compound; symmetry; case; method; remark; result
BaClBr (100); P4/nmm, tetragonal; 9.9 Å slab; SCAN; doubtful: it includes the strain energy of another functional's geometry; specific surface energy 0.25 J/m2
In2AlSb2As (11-20); P3m1, trigonal; 4.4 Å slab; MACE-MPA-0 (machine-learned potential); -; specific surface energy 0.37 J/m2
Hf3TiO8; Fmm2, orthorhombic; Ta-for-Hf substitution (8-fold site), 1/6 substitution; DFT-PBE; -; largest local magnetic moment (spin contribution) 0.327 Bohr magnetons
SrBiO2Cl; Cmcm; (100) surface, 11.4 Å film; PBE+D3(BJ); doubtful: it includes the strain energy of another functional's geometry; specific surface energy 1.13 J/m2